Simulation summary

Formula	Space group	Case	Theory	Remark	Result
bixbyite scandium oxide	-	N$_\text{O}$-Al$_\text{Sc}$ pair, charge 0, C1 symmetry, atom: the defect's Al, with 5 O and 1 N as neighbours	r²SCAN	-	maximum eigenvalue of the atom's 3×3 on-site Hessian block (all other atoms frozen) 18.4 eV/Å²; on-site force constant along the intermediate principal axis (all other atoms fixed) 11.9 eV/Å²; on-site force constant along the softest direction (all other atoms fixed) 9.49 eV/Å²
GaAs (gallium arsenide)	-	O$_\text{As}$-B$_\text{Ga}$ pair, charge +1, Cs symmetry, atom: the defect's O, with 1 B and 1 Ga as neighbours	r²SCAN	the structure may be metastable in r2SCAN	maximum eigenvalue of the atom's 3×3 on-site Hessian block (all other atoms frozen) 43.0 eV/Å²; on-site force constant along the intermediate principal axis (all other atoms fixed) 6.18 eV/Å²; on-site force constant along the softest direction (all other atoms fixed) 3.79 eV/Å²
4H-silicon carbide	P6$_3$mc, #186	V$_\text{C}$-Mg$_\text{Si}$ pair, 4H polytype, charge -2, Cs symmetry, atom: the defect's Mg, with 3 C as neighbours	r²SCAN	-	maximum eigenvalue of the atom's 3×3 on-site Hessian block (all other atoms frozen) 13.3 eV/Å²; on-site force constant along the intermediate principal axis (all other atoms fixed) 11.0 eV/Å²; on-site force constant along the softest direction (all other atoms fixed) 6.58 eV/Å²
C	Fd-3m	Al on C's site next to B on C's site, charge -1, C3v symmetry, atom: the defect's B, with 3 C and 1 Al as neighbours	r²SCAN	-	maximum eigenvalue of the atom's 3×3 on-site Hessian block (all other atoms frozen) 43.7 eV/Å²; on-site force constant along the intermediate principal axis (all other atoms fixed) 43.5 eV/Å²; on-site force constant along the softest direction (all other atoms fixed) 38.9 eV/Å²
rutile SnO2	P42/mnm	N on O's site next to Ta on Sn's site, charge 0, Cs symmetry, atom: the defect's N, with 1 Ta and 2 Sn as neighbours	r²SCAN	-	maximum eigenvalue of the atom's 3×3 on-site Hessian block (all other atoms frozen) 37.2 eV/Å²; on-site force constant along the intermediate principal axis (all other atoms fixed) 18.9 eV/Å²; on-site force constant along the softest direction (all other atoms fixed) 6.37 eV/Å²
zinc-blende InP	F-43m	C on P's site next to P on In's site, charge +1, C3v symmetry, atom: the defect's P, with 1 C and 3 P as neighbours	r²SCAN	further local modes may be missing	maximum eigenvalue of the atom's 3×3 on-site Hessian block (all other atoms frozen) 17.1 eV/Å²; on-site force constant along the intermediate principal axis (all other atoms fixed) 11.0 eV/Å²; on-site force constant along the softest direction (all other atoms fixed) 11.0 eV/Å²
CdTe (cadmium telluride)	-	H$_\text{i}$-V$_\text{Cd}$ pair, charge +1, Cs symmetry, atom: the defect's H, with 1 Te as neighbours	r²SCAN	-	maximum eigenvalue of the atom's 3×3 on-site Hessian block (all other atoms frozen) 15.9 eV/Å²; on-site force constant along the intermediate principal axis (all other atoms fixed) 0.53 eV/Å²; on-site force constant along the softest direction (all other atoms fixed) 0.52 eV/Å²; H − D isotopic difference in harmonic zero-point vibrational energy (ZPVE) 51 meV
monoclinic zirconia	P2$_1$/c, #14	S$_\text{O}$, charge 0, at a 3-fold site of O, C1 symmetry, atom: the defect's S, with 4 Zr and 7 O as neighbours	r²SCAN	-	maximum eigenvalue of the atom's 3×3 on-site Hessian block (all other atoms frozen) 27.7 eV/Å²; on-site force constant along the intermediate principal axis (all other atoms fixed) 11.1 eV/Å²; on-site force constant along the softest direction (all other atoms fixed) 6.69 eV/Å²
θ-alumina	C2/m, #12	H$_\text{i}$, charge -1, Cs symmetry, atom: the defect's H, with 2 Al as neighbours	r²SCAN	-	maximum eigenvalue of the atom's 3×3 on-site Hessian block (all other atoms frozen) 15.5 eV/Å²; on-site force constant along the intermediate principal axis (all other atoms fixed) 11.8 eV/Å²; on-site force constant along the softest direction (all other atoms fixed) 5.41 eV/Å²; H − D isotopic difference in harmonic zero-point vibrational energy (ZPVE) 90 meV
Ge (germanium)	-	S$_\text{Ge}$, at the measured lattice, charge +1, Td symmetry, atom: the defect's S, with 4 Ge as neighbours	r²SCAN	the cell may be too small	maximum eigenvalue of the atom's 3×3 on-site Hessian block (all other atoms frozen) 4.27 eV/Å²; on-site force constant along the intermediate principal axis (all other atoms fixed) 4.24 eV/Å²; on-site force constant along the softest direction (all other atoms fixed) 4.22 eV/Å²
zinc-blende ZnS	F-43m	S on Zn's site, charge +2, Cs symmetry, atom: the defect's S, with 2 S as neighbours	r²SCAN	the structure may be metastable in r2SCAN; the ground state's spin is unsure; the defect has a further local mode, which wasn't calculated	maximum eigenvalue of the atom's 3×3 on-site Hessian block (all other atoms frozen) 18.0 eV/Å²; on-site force constant along the intermediate principal axis (all other atoms fixed) 11.3 eV/Å²; on-site force constant along the softest direction (all other atoms fixed) 3.02 eV/Å²
AlN (aluminum nitride)	-	Si$_\text{Al}$-Hf$_\text{Al}$ pair, charge 0, C1 symmetry, atom: the defect's Si, with 4 N as neighbours	r²SCAN	-	maximum eigenvalue of the atom's 3×3 on-site Hessian block (all other atoms frozen) 27.1 eV/Å²; on-site force constant along the intermediate principal axis (all other atoms fixed) 24.3 eV/Å²; on-site force constant along the softest direction (all other atoms fixed) 12.6 eV/Å²
monoclinic gallium oxide	-	O$_\text{i}$-O$_\text{i}$ pair, charge 0, at a 3-fold site of O, C1 but nearly Cs symmetry, atom: the other of the defect's two O, with 1 O and 1 Ga as neighbours	r²SCAN	-	maximum eigenvalue of the atom's 3×3 on-site Hessian block (all other atoms frozen) 28.5 eV/Å²; on-site force constant along the intermediate principal axis (all other atoms fixed) 13.4 eV/Å²; on-site force constant along the softest direction (all other atoms fixed) 2.49 eV/Å²
2H-WS2	P63/mmc	C on S's site next to a vacancy of S, 2H polytype, at the measured lattice, charge 0, C3v symmetry, atom: the defect's C, with 3 W as neighbours	r²SCAN	-	maximum eigenvalue of the atom's 3×3 on-site Hessian block (all other atoms frozen) 26.3 eV/Å²; on-site force constant along the intermediate principal axis (all other atoms fixed) 26.1 eV/Å²; on-site force constant along the softest direction (all other atoms fixed) 12.2 eV/Å²
MgO (magnesium oxide)	-	F$_\text{O}$-B$_\text{Mg}$ pair, charge 0, Cs symmetry, atom: the defect's B, with 2 O and 3 Mg as neighbours	r²SCAN	-	maximum eigenvalue of the atom's 3×3 on-site Hessian block (all other atoms frozen) 28.6 eV/Å²; on-site force constant along the intermediate principal axis (all other atoms fixed) 16.6 eV/Å²; on-site force constant along the softest direction (all other atoms fixed) 7.81 eV/Å²
ZnSe (zinc selenide)	-	H$_\text{i}$-Cl$_\text{Se}$ pair, charge 0, C2v symmetry, atom: the defect's H, with 2 Zn as neighbours	r²SCAN	-	maximum eigenvalue of the atom's 3×3 on-site Hessian block (all other atoms frozen) 9.69 eV/Å²; on-site force constant along the intermediate principal axis (all other atoms fixed) 2.29 eV/Å²; on-site force constant along the softest direction (all other atoms fixed) 1.38 eV/Å²; H − D isotopic difference in harmonic zero-point vibrational energy (ZPVE) 54 meV